compound, system, functional, remark, EB(Hf 4f7/2) − EB(substrate Hf 4f7/2) [eV]
bare monoclinic HfO2(001), "surface Hf atom (bonded to 5 O, and to S of the adsorbate; 0.8 Å below the adsorbate-free surface's top heavy atom) beside intact adsorbed H2S, coverage 0.95 per nm²", PBEsol ΔSCF on r2SCAN+rVV10 geometries, "its lab check passed, but had no case like this; the surface is metastable, as it has a lower form; at best metastable, as a reacted form is lower; less sure for a transition metal in a compound", 0.00